amorphous SiO2 with 4.1 OH/nm², reaction O-H* + O-PCl2* → (O)2PCl* + HCl (later ligand exchange; following O-H* + PCl3 → O-PCl2* + HCl; the grafted P is bonded to one O of the surface), periodic surface cell, 1.45 nm²
functional: r2SCAN+rVV10
remark: one patch of a glass that a learned potential made
R(H-Cl) in the transition-state geometry, new bond: 2.27 Å
R(P-O) in the transition-state geometry, new bond: 2.21 Å
R(H-O) in the transition-state geometry, new bond: 1.63 Å
transition-state interatomic distance of the O–H bond broken in the reaction, smaller of two values: 0.98 Å
TS bond length of the longer of the two O–H bonds that are cleaved: 1.00 Å
transition-state interatomic distance of the P–Cl bond broken in the reaction: 2.50 Å

hydroxyl-terminated α-Al2O3(0001), 15.3 bridging OH per nm², reaction O-H* + VOCl3 → O-VOCl2* + HCl (first ligand exchange), periodic surface cell, 1.37 nm²
functional: r2SCAN+rVV10
remark: the saddle covers only a later part of the step
R(H-Cl) in the transition-state geometry, new bond: 1.63 Å
R(V-O) in the transition-state geometry, new bond: 1.70 Å
transition-state interatomic distance of the O–H bond broken in the reaction: 1.12 Å
transition-state interatomic distance of the V–Cl bond broken in the reaction: 3.11 Å
ν_i(TS), lower bound: 110 cm⁻¹